First-principles data

PBEsol gives Si: silicon with 1 C, 2 O and 2 H added, structure 9ace20 an energy from the start of -0.43 eV.